DFT results

With DFT (LDA), we obtain for neutral interstitial rubidium in cubic Rb$_2$SeCl$_6$ (#225) (36-site supercell) (remark: doubtful: a missing or small moment may come from starting with too little spin, or none) a total magnetization of the cell of 0.001 μ_B and a highest spin moment of any atom of 0.000 μ_B.
With hybrid DFT (HSE06), we obtain for the (11-20) surface of KLiS (P63/mmc) (4.2 Å film) a computed band gap of 2.9 eV.
With HISS, we obtain for tetragonal Sc$_2$GaSn$_3$ (#141) a computed band gap of 0.0 eV.
Calculations on the rhombohedral K$_4$ZnSb$_2$ (10$\bar{1}$0) surface (#166) (film 5.1 angstroms in thickness) with r2SCAN+D3(BJ) yield a specific surface energy of 0.3 J m-2.
With DFT-PBEsol, we obtain for a (001)-oriented film of Zr$_3$Au$_2$Zn$_4$ (film thickness ca. 14 Å, Miller–Bravais indices {10-11} in the underlying hexagonal lattice) a density of states within about 0.2 eV of the Fermi energy of 0.624 states/eV per atom.
Calculations on an antimony substitutional on iron (next to 8 Fe) in D03 Fe$_3$Ge (1 in every 24 substituted) with DFT-PBEsol yield a density of states within about 0.4 eV of the Fermi energy of 0.893 states/eV per atom, a DOS spin polarization near E$_F$ of 11.19 %, a total magnetization of the cell of 34.67 μ_B and a highest spin moment of any atom of 2.620 μ_B.
With OFR2, we obtain for a molybdenum substitutional on tantalum in tetragonal TaZnAl$_2$ (#123) (1 in every 8 substituted) a density of states within about 0.4 eV of the Fermi energy of 0.453 states/eV per atom.
Calculations on a phosphorus substitutional on nitrogen (next to 1 Al, 2 Ga and 1 In) in orthorhombic InGa$_5$Al$_2$N$_8$ (#21) (1 in every 16 substituted) with DFT (r2SCAN) yield a unit cell dimension a of 9.181 Å, a lattice constant b of 9.185 Å, a cell length c of 4.576 Å, a mean dopant–neighbour distance over the 4 closest atoms of 2.256 Å and a volume change per atom of 4.013 %.